DFT (PBEsol) gives the WRhPt(110) surface (I4mm, tetragonal) (11.7 Å thick film) an E_surf of 3.03 J/m2.
r2SCAN+SOC gives a Cd atom occupying a Sb lattice site in Sc4BiSb2 (I-42d, tetragonal) (substitution level 1/8) (remark: doubtful: it includes the strain energy of another functional's geometry) a ΔE_sub of 2.03 eV.
DFT-LDA gives IrPt8 (I4/mmm) a computed energy gap of 0.00 eV.
OFR2 gives CrRh3 (Pm-3m, cubic) a net magnetization of 0.34 μ_B/atom.
TASK gives the ScInS2(11-20) surface (R-3m, rhombohedral) (5.5 Å thick film) an E_vac − E_CBM of 3.07 eV.
rev-vdW-DF2 gives PS2 (P-3m1, trigonal) a D(E) averaged from about 0.4 eV below to about 0.4 eV above EF of 0.362 states/eV per atom.
TM gives a neutral Al vacancy defect in InGa2AlO6 (R-3, rhombohedral) (40-atom simulation cell, with respect to the elemental phases) (remark: doubtful: it includes the strain energy of another functional's geometry) an energy of formation of 12.45 eV.
DFT (PBEsol) gives a Hf atom occupying a Sc lattice site (8-fold site) in Sc5Ge3 (P6_3/mcm, hexagonal) (substitution level 1/20) a ΔE_sub of 0.39 eV.
HSE06 hybrid DFT gives the RuRh2NiAl4(110) surface (P4mm, tetragonal) (4.2 Å thick film) a work function Φ of 4.75 eV.
HSE06+D3(BJ) gives a Sn atom occupying a Ni lattice site in O1-nickel dioxide (substitution level 1/9) a computed largest gap near EF of 2.386 eV and a computed energy of the lowest unoccupied state relative to the highest occupied state of 2.386 eV.
PBEsol+DMFT gives a sheet of HfMoSn2Se8 (C2/m) (1 layer) (remark: not the ground state) a maximum long-time d-shell magnetic moment in the paramagnetic phase of 1.388 μ_B and a largest equal-time local magnetic moment of any d shell of 2.184 μ_B.
DFT (PBEsol) predicts that a thin film exposing the (010) face of ReFeP (thickness ≈ 8 Å) has a D(E) averaged from about 0.2 eV below to about 0.2 eV above EF of 0.882 states/eV per atom, a DOS spin polarization near EF of -18.38 % and a maximum local spin moment of 1.602 μ_B.
r2SCAN meta-GGA predicts that the (311) face of Po (polonium) (Pm-3m, cubic) (8.0 Å thick film) has a D(E) averaged from about 0.2 eV below to about 0.2 eV above EF of 0.326 states/eV per atom.
r2SCAN meta-GGA predicts that the Co2NiCu3(11-20) surface (P3m1, trigonal) (6.2 Å thick film) has a work function Φ of 4.44 eV.
r2SCAN meta-GGA predicts that Fe substituting for Co in CoC4N6 (Pnnm) (1 in 4) (remark: doubtful: the cells may be in different spin or electronic states, so their differences needn't come from the stated change) has a net μ_spin per cell of 5.002 μ_B and a maximum local spin moment of 1.749 μ_B.
DFT (PBEsol) gives Al5As2Sb3 (Cm, monoclinic) a K0 of 60 GPa.
AM05 gives a neutral Ac vacancy in Na2AcYS4 (P2/m) (32-atom cell) a net μ_spin per cell of 2.999 μ_B and a maximum local spin moment of 0.255 μ_B.
DFT (PBEsol) predicts that a Pb atom occupying an Ag lattice site in AgInSe2 (silver indium selenide) (R-3m, rhombohedral) (14.3% Pb doping) has a D(E) averaged from about 0.4 eV below to about 0.4 eV above EF of 0.193 states/eV per atom.
DFT (PBEsol) predicts that a neutral Sc-on-Ag antisite in Sc2AgSi2 (P4/mbm) (30-atom cell, from the pure elements) has an energy of formation of -0.06 eV.
GAM predicts that a neutral Al vacancy defect (next to 1 As and 3 Sb) in Ga3AlAs3Sb (R3m, rhombohedral) (48-atom simulation cell, with respect to the elemental phases) (remark: doubtful: it includes the strain energy of another functional's geometry) has an energy of formation of 0.06 eV.
r2SCAN meta-GGA predicts that the Mg4La5Al(110) surface (P4/mmm, tetragonal) (10.9 Å thick film) has an E_surf of 0.82 J/m2.
rVV10 gives Ga substituting for Zn in CdSnZnO3 (P21/m) (1 in 4) a computed largest gap near EF of 0.471 eV and a computed energy of the lowest unoccupied state relative to the highest occupied state of 0.000 eV.
DFT-LDA predicts that the VGeSb(100) surface (P4/nmm, tetragonal) (3.6 Å thick film) (remark: doubtful: it includes the strain energy of another functional's geometry) has an E_surf of 1.43 J/m2.
MS-B86bl gives Ti3TaIn2 (P4/mmm, tetragonal) a D(E) averaged from about 0.4 eV below to about 0.4 eV above EF of 0.841 states/eV per atom.
r2SCAN+rVV10 predicts that a neutral H vacancy defect in beta-HCoO2 (64-atom supercell) (remark: doubtful: the cell's symmetry or starting geometry may have kept it from a lower structure) has a maximum local spin moment of 0.158 μ_B.
HSEsol predicts that NbTi5C6 (P2/m, monoclinic) has a D(E) averaged from about 0.4 eV below to about 0.4 eV above EF of 0.160 states/eV per atom.
r2SCAN meta-GGA predicts that a neutral Pd vacancy (12-fold site) in CoPd5As (P4/mmm) (28-atom cell) has a net μ_spin per cell of 0.236 μ_B and a maximum local spin moment of 2.496 μ_B.
optPBE-vdW gives LuNiIn (P-62m, hexagonal) (remark: doubtful: it includes the strain energy of another functional's geometry) a heat of formation of -0.48 eV per atom.
DFT (PBEsol) gives the SiSn(110) surface (P4_322, tetragonal) (film thickness: 8.5 Å, termination: H) a computed direct band gap of 0.862 eV.
HSE03 gives the Mg5Bi(10-10) surface (R32, rhombohedral) (9.6 Å thick film) (remark: doubtful: it includes the strain energy of another functional's geometry) an E_surf of 0.58 J/m2.
DFT (PBEsol) predicts that the InGaAl2O6(100) surface (C2/c, monoclinic) (8.0 Å thick film) has an E_vac − E_CBM of 5.27 eV.
r2SCAN meta-GGA gives LuMoO4 (C2/c) a D(E) averaged from about 0.4 eV below to about 0.4 eV above EF of 0.176 states/eV per atom, a DOS spin polarization near EF of 97.93 % and a maximum local spin moment of 0.469 μ_B.